Computed values

Crystal	Space group	Method	Volume [Å³ per atom]
Ni4Pd4Cu5	I4/m, no. 87	r2SCAN	12.3
TiTaNi6	P-6m2, no. 187	r2SCAN	11.7
Tl2AgCrI6	R3, no. 146	r2SCAN+U+rVV10	35.8
Mg3PdAl3Ge2	P-62m	r2SCAN	17.5
Ni3ZnN	Pm-3m	r2SCAN	10.3
NaAgSn2Cl6	R3	r2SCAN+rVV10	27.6
SrCo2V2O8	I41cd	r2SCAN+U	12.2
RbIn2GaI8	P-3	r2SCAN+rVV10	44.1